PBEsol predicts that cubic CaF6Rb2Zn (Fm-3m, #225) has a mean electron mass of 0.49 electron masses. r2SCAN+rVV10 gives monoclinic ordered Ge0.8Sn0.2 (C2/m, #12) (remark: doubtful: it includes the strain energy of another functional's geometry) an energy of formation of 0.0 eV per atom. HSE06 predicts that monoclinic Al3Mo2 (C2/m, #12) has an elastic Debye temperature of 521.2 K. LDA gives trigonal InO6SbTe (P312, #149) a mean electron mass of 0.28 electron masses. HSE03 predicts that cubic AgF6Fr2Ga (Fm-3m, #225) (+1.5% isotropic strain within the (111) plane) has a computed band gap of 4.6 eV. HSE06 gives triclinic BeCdGeOS3 (P1, #1) (+2% isotropic strain within the (010) plane) a computed band gap of 2.9 eV. LDA gives orthorhombic ordered Sr0.5Ca0.5Cu (Amm2, #38) a volume of 24 Å³ per atom. MACE-MPA-0 (machine-learned potential) predicts that Ba2Y2Ag2SeS5 (Cm) has a lowest optical phonon at the zone centre (negative if imaginary) of 23.61 cm⁻¹.